DFT results

[DFT (PBEsol)] NiSi (space group Pnma, No. 62), randomly distributed substitutional Mo on Ni sites, concentration 6% on the nickel sublattice, 3.1 per 100 sites overall (remark: a cell changed shape, which a film might not allow): atomic RMSD from ideal lattice sites = 0.10 angstrom, largest principal lattice strain in any cell vs. the perfect crystal at the same volume (±2 points) = 3.0 %
[DFT (PBEsol)] Mo (space group Im-3m), randomly placed V atoms on Mo sites, 6.0 per 100 lattice sites: atomic RMSD from ideal lattice sites = 0.02 angstrom, largest principal lattice strain in any cell vs. the perfect crystal at the same volume (±2 points) = 0.1 %
[DFT (PBEsol)] SiTi (space group Pnma, No. 62), anti-site disordering, long-range order parameter S = 0.90 (S = 1 fully ordered, S = 0 fully random), ferromagnetic starting moments (remark: relaxed without spin): atomic RMSD from ideal lattice sites = 0.19 angstrom, largest principal lattice strain in any cell vs. the perfect crystal at the same volume (±2 points) = 1.4 %
[DFT (PBEsol)] Rh (space group Fm-3m, No. 225), randomly distributed substitutional F on Rh sites, 12.0 defects per 100 lattice sites (remark: the lattice partly rebuilt itself on relaxing): atomic RMSD from ideal lattice sites = 0.31 angstrom, largest principal lattice strain in any cell vs. the perfect crystal at the same volume (±2 points) = 0.6 %
[DFT (PBEsol)] Al2Cu (space group I4/mcm, No. 140), randomly distributed substitutional Ta on Al sites, concentration 18% on the aluminum sublattice, 11.9 per 100 sites overall: atomic RMSD from ideal lattice sites = 0.20 angstrom, largest principal lattice strain in any cell vs. the perfect crystal at the same volume (±2 points) = 2.4 %
[DFT (PBEsol)] Al3Zr4 (space group P6/mmm, No. 191), randomly distributed substitutional Al on Zr sites, concentration 11% on the zirconium sublattice, 6.2 per 100 sites overall: atomic RMSD from ideal lattice sites = 0.05 angstrom, largest principal lattice strain in any cell vs. the perfect crystal at the same volume (±2 points) = 1.1 %
[DFT (PBEsol)] ZrN (space group Fm-3m), randomly placed Ru atoms on Zr sites, 2.9 per 100 lattice sites, or 6% of the Zr sites: atomic RMSD from ideal lattice sites = 0.07 angstrom, largest principal lattice strain in any cell vs. the perfect crystal at the same volume (±2 points) = 0.3 %